Q: What does SevenNet-l3i5 (machine-learned potential) give for NaNdO2 (#166)?
A: The elastic constant C44 is 25.03 GPa, the Poisson's ratio (Hill average) is 0.272, the longitudinal speed of sound in a polycrystal is 4.888 km/s, the transverse speed of sound in a polycrystal is 2.734 km/s and the elastic Debye temperature is 361.2 K.

Q: What does PET-OMAD-S (machine-learned potential) give for SnSi3CGe3 (#156)?
A: The elastic constant C44 is 42.66 GPa, the Poisson's ratio (Hill average) is 0.251, the Vickers hardness (empirical estimate) is 7.641 GPa, the longitudinal speed of sound in a polycrystal is 5.786 km/s, the transverse speed of sound in a polycrystal is 3.335 km/s and the elastic Debye temperature is 407.9 K.

Q: What does MACE-MPA-0 (machine-learned potential) give for TaIr8 (#139)?
A: The elastic constant C44 is 230.8 GPa, the Poisson's ratio (Hill average) is 0.277, the longitudinal speed of sound in a polycrystal is 5.521 km/s, the transverse speed of sound in a polycrystal is 3.066 km/s and the elastic Debye temperature is 414.3 K.

Task: estimate the BEEF-vdW result for ScPdLiAl (#119).
Answer: elastic constant C44 59.97 GPa, Poisson's ratio (Hill average) 0.288, longitudinal speed of sound in a polycrystal 5.568 km/s, transverse speed of sound in a polycrystal 3.040 km/s and elastic Debye temperature 397.9 K

Task: estimate the HSE06 result for HfTaAl (#194) (constrained to the HfZrAl lattice).
Answer: elastic constant C44 53.28 GPa, Poisson's ratio (Hill average) 0.246, longitudinal speed of sound in a polycrystal 4.155 km/s, transverse speed of sound in a polycrystal 2.411 km/s and elastic Debye temperature 292.4 K

Task: estimate the SG4 result for In5Ga2N7 (#160).
Answer: elastic constant C44 47.83 GPa, Poisson's ratio (Hill average) 0.326, Vickers hardness (empirical estimate) 8.580 GPa, longitudinal speed of sound in a polycrystal 5.716 km/s, transverse speed of sound in a polycrystal 2.904 km/s and elastic Debye temperature 399.3 K

Q: What does PET-MAD-S 1.6 (machine-learned potential) give for Ta2W3Mo2 (#166)?
A: The elastic constant C44 is 96.97 GPa, the Poisson's ratio (Hill average) is 0.291, the longitudinal speed of sound in a polycrystal is 4.531 km/s, the transverse speed of sound in a polycrystal is 2.458 km/s and the elastic Debye temperature is 321.5 K.

Q: What does MACE-MPA-0 (machine-learned potential) give for Mg2HgZn2Te5 (#160)?
A: The elastic constant C44 is 12.65 GPa, the Poisson's ratio (Hill average) is 0.321, the longitudinal speed of sound in a polycrystal is 3.352 km/s, the transverse speed of sound in a polycrystal is 1.721 km/s and the elastic Debye temperature is 178.7 K.